First-principles data

| Formula | Symmetry | Functional | E_f [eV/atom] |
|---|---|---|---|
| In₂BaO₄ | P6₃ | r2SCANh | -2.03 |
| Pt₅Cr | Cmmm | r²SCAN | -0.24 |
| PrCsS₂ | P6₃/mmc | r2SCAN+rVV10 | -2.12 |
| BiSc₂O | P4/nmm | r²SCAN | -2.00 |
| CdSc2Se4 | Fd-3m | r²SCAN | -1.63 |
| Ru₂CaGe₂ | I4/mmm | r²SCAN | -0.56 |
| Cu2CdSiSeS3 | Cm | r²SCAN | -0.60 |
| ThCu₂Ba₂S₅ | C2/m | r2SCAN+rVV10 | -1.83 |
| SrGe₄O₉ | C2 | r²SCAN | -2.08 |
| In₂Y₆O | Fm3̄m | GGA-PBEsol | -0.96 |
| ZnV | P4/mmm | r²SCAN | -0.15 |
| Sr₂SiS₄ | P2₁ | r2SCAN+rVV10 | -1.84 |